Computed values

## MgZr2Rh3 [P4/mmm], on the lattice of MgTi2Rh3
r2SCAN results
average nearest-neighbor distance ⟨d_NN⟩: 2.664 Å
mean Zr-site bond distance (CN = 8): 2.702 Å

## Ta2Cu2Si2AsP [P4mm], same cell size and shape as Zr2Cu2Si2AsP
r2SCAN results
average nearest-neighbor distance ⟨d_NN⟩: 2.553 Å
d_avg (Ta site to first-shell neighbours): 2.812 Å

## Na2GeN2 [I4/mmm], biaxially strained by +1.5% in the (100) plane, cell otherwise fixed
HSE06 results
average nearest-neighbor distance ⟨d_NN⟩: 2.000 Å
smallest first-neighbour distance of germanium: 1.687 Å
largest Ge–ligand distance in the first coordination shell: 1.687 Å

## SrAlF6 [Fm-3m], same cell size and shape as CaAlF6
r2SCAN results
average nearest-neighbor distance ⟨d_NN⟩: 1.817 Å
mean Sr-site bond distance (CN = 6): 2.286 Å

## Zr2SiAsTe2 [P-4m2], biaxially strained by +2.25% in the (001) plane, cell otherwise fixed
r2SCAN+D3(BJ) results
average nearest-neighbor distance ⟨d_NN⟩: 2.836 Å
smallest first-neighbour distance of zirconium: 2.805 Å
largest Zr–ligand distance in the first coordination shell: 3.007 Å

## Sr2AuP [Fm-3m]
r2SCAN results
average nearest-neighbor distance ⟨d_NN⟩: 3.255 Å
lattice parameter a: 7.518 Å
mean Sr-site bond distance (CN = 8): 3.255 Å

## chalcopyrite AgGaSe2, uniaxial ε_[110] = +2.4%, ε_⊥ = 0
HSE06 results
average nearest-neighbor distance ⟨d_NN⟩: 2.498 Å
smallest first-neighbour distance of selenium: 2.437 Å
largest Se–ligand distance in the first coordination shell: 2.709 Å

## InGa3Te2S2 [P3m1], +1.12% shear strain between [1-100] and [11-20]
r2SCAN+D3(BJ) results
average nearest-neighbor distance ⟨d_NN⟩: 2.511 Å
smallest first-neighbour distance of indium: 2.607 Å
largest In–ligand distance in the first coordination shell: 2.761 Å

## Pt2CdAl [P4/mmm], on the lattice of Pt2CdZn
r2SCAN results
average nearest-neighbor distance ⟨d_NN⟩: 2.671 Å
mean Al-site bond distance (CN = 12): 2.699 Å

## ScGe2NbO8 [I-4m2], same cell size and shape as YGe2NbO8
r2SCAN results
average nearest-neighbor distance ⟨d_NN⟩: 1.827 Å
mean Sc-site bond distance (CN = 8): 2.264 Å

## Mn3Pt2 [P4/mmm], on the lattice of Mn3Ni2
PBEsol results
average nearest-neighbor distance ⟨d_NN⟩: 2.454 Å
d_avg (Pt site to first-shell neighbours): 2.632 Å

## Pt3SeS3Te2 [P3m1], biaxially strained by +2.4% in the (0001) plane, cell otherwise fixed
r2SCAN+D3(BJ) results
average nearest-neighbor distance ⟨d_NN⟩: 2.537 Å
smallest first-neighbour distance of tellurium: 2.629 Å
largest Te–ligand distance in the first coordination shell: 2.630 Å

## LuCuSi [P63mc], biaxially strained by +3% in the (0001) plane, cell otherwise fixed
r2SCAN results
average nearest-neighbor distance ⟨d_NN⟩: 2.609 Å
smallest first-neighbour distance of silicon: 2.486 Å
largest Si–ligand distance in the first coordination shell: 2.486 Å

## WMoRu2 [P4/mmm]
PBEsol results
average nearest-neighbor distance ⟨d_NN⟩: 2.723 Å
lattice parameter a: 2.757 Å
unit cell dimension c: 7.611 Å
mean Ru-site bond distance (CN = 12): 2.735 Å

## Bi2Se3 [P21/m], -4.5% biaxial strain in the (100) plane, other dimensions held
r2SCAN results
average nearest-neighbor distance ⟨d_NN⟩: 2.828 Å
smallest first-neighbour distance of bismuth: 2.797 Å
largest Bi–ligand distance in the first coordination shell: 3.028 Å

## Sr2LaTaO6 [R-3], same cell size and shape as Ca2LaTaO6
HSE06 results
average nearest-neighbor distance ⟨d_NN⟩: 2.100 Å
mean Sr-site bond distance (CN = 6): 2.599 Å

## cubic perovskite CsYbCl3, +2.4% uniaxial strain parallel to [110]
PBEsol results
remark: doubtful
average nearest-neighbor distance ⟨d_NN⟩: 2.860 Å
smallest first-neighbour distance of cesium: 3.694 Å
largest Cs–ligand distance in the first coordination shell: 3.832 Å

## CaNi2Al [R-3m], same cell size and shape as CaNi2Ga
r2SCAN results
average nearest-neighbor distance ⟨d_NN⟩: 2.487 Å
mean Al-site bond distance (CN = 6): 2.390 Å

## GaAl3AsBi3 [P3m1], same cell size and shape as GaAl3AsSb3
r2SCAN results
average nearest-neighbor distance ⟨d_NN⟩: 2.585 Å
mean Bi-site bond distance (CN = 4): 2.660 Å

## SbS2 [C2], same cell size and shape as AsS2
rVV10 results
average nearest-neighbor distance ⟨d_NN⟩: 2.374 Å
mean Sb-site bond distance (CN = 3): 2.652 Å

## cubic SnTe, uniaxial ε_[110] = +3%, ε_⊥ = 0
PBEsol results
average nearest-neighbor distance ⟨d_NN⟩: 3.136 Å
smallest first-neighbour distance of tin: 3.136 Å
largest Sn–ligand distance in the first coordination shell: 3.183 Å

## ScTiPt2 [P4/mmm], same cell size and shape as ScTiNi2
r2SCAN results
average nearest-neighbor distance ⟨d_NN⟩: 2.641 Å
mean Pt-site bond distance (CN = 13): 2.805 Å

## SrRu2Ga3 [P6/mmm], same cell size and shape as CaRu2Ga3
r2SCAN results
average nearest-neighbor distance ⟨d_NN⟩: 2.650 Å
mean Sr-site bond distance (CN = 18): 3.324 Å

## InBPSb [R3m], uniaxial ε_[0001] = -1.5%, ε_⊥ = 0
r2SCAN results
average nearest-neighbor distance ⟨d_NN⟩: 2.188 Å
smallest first-neighbour distance of antimony: 2.383 Å
largest Sb–ligand distance in the first coordination shell: 2.383 Å